DFT results

| formula | system | theory | Wiberg bond order between the central Si and the leaving H | IAO partial charge of the central Si [e] | IAO charge on the leaving H [e] | WBI(Si–O, new bond) |
|---|---|---|---|---|---|---|
| intermediate in the aqueous oxidation of the Si-H bond of SiH(SiH3)F-H (a cluster model of silicon) by H2O2 | 3 further explicit waters, etchant at 1 mol/L, multistep oxidation; at this point: adduct | ωB97M-V/SMD//B3LYP-D4 | 0.88 | 0.92 | -0.20 | 0.39 |
| intermediate in the aqueous oxidation of the Si-H bond of Si(SiH3)3-H (a cluster model of silicon) by HO2⁻ | 4 further explicit waters, etchant at 1 mol/L, multistep oxidation; at this point: adduct | ωB97M-V/SMD//B3LYP-D4 | 0.72 | 0.22 | -0.28 | 0.31 |